{"compound": "Sb4O5S5", "space_group": "P-1", "method": "MACE-MPA-0 (machine-learned potential)", "volume per atom [Å³/atom]": 23}
{"compound": "LiTiAg₂", "space_group": "Fm3̄m, cubic", "system": "lattice fixed to that of LiTiPt₂", "method": "DFT (PBEsol)", "avg. NN distance r_NN [Å]": 2.632, "average distance from the Ag site to its 8 nearest neighbors [Å]": 2.632}